First-principles data

GeSiCSn in R3m, No. 160
functional: LDA
near-Fermi-level density of states (DOS, window half-width ≈ 0.4 eV): 0.185 states/eV per atom